H_i in a-InGaSnZnO (In:Ga:Sn:Zn = 2:1:1:2), 145-atom sample no. 1 / HISS + transition-state theory with r2SCAN prefactors (remark: a learned potential made the glass; the activation energy is too high, to judge by measurements on In-Ga-Zn oxides) / activation energy of the defect's diffusivity (charge +1, 100 to 400 °C) 1.52 eV / log10 of the diffusivity's Arrhenius prefactor in cm²/s (charge +1, 100 to 400 °C) -1.0
Si4O5N2 layer on Si(001), Si dangling bond (backed by three Si, a model of the Pb1 centre) with Al in place of the Si near the interface, 1.1 Å into the Si from interface 2 / HISS (remark: one site in one model; the same calculation in HSE06 missed its lab check) / transition level above valence band of Si (+2/0) 0.57 eV
Ga2O3 in the amorphous state, Ga atom (with a share of the trapped electrons; neighbours O at 1.87, 1.88 and 1.91 Å; nearest metal Ga at 2.50 Å; 1.5 Å from the defect) at an O vacancy (charge 0; the missing O was bonded to 3 Ga; nearest metals Ga at 1.5 Å, Ga at 1.6 Å, Ga at 2.1 Å, Ga at 3.2 Å and Ga at 3.4 Å) / DFT-r2SCAN (remark: not checked against measurements; a learned potential made the glass; with the core hole its sign may differ) / initial-state Ga 1s binding-energy shift (relative to its element's mean in the defect-free film) -0.12 eV / initial-state Ga 1s binding-energy shift (relative to the same atom without the defect) 0.20 eV
H_Ni defect 4.3 Å beneath the Al-terminated (100) surface of NiAl, H sits at the side of the vacancy, whose formation is included / r2SCAN+rVV10 on rescaled rev-vdW-DF2 geometries (remark: the same calculation in rev-vdW-DF2 missed its lab check on pure metals; the clean slab may be magnetic; run without spin, though it may be magnetic) / substitution energy (H taken from gaseous ½ H2, Ni returned to ferromagnetic solid Ni) 1.62 eV